DFT results

formula & symmetry & functional & density of states N(E) averaged over approximately EF ± 0.2 eV [states/eV per atom] \\
\hline
Cu1 Ge2 Sr1 Zn1 & I-4m2 & DFT (PBEsol) & 0.233 \\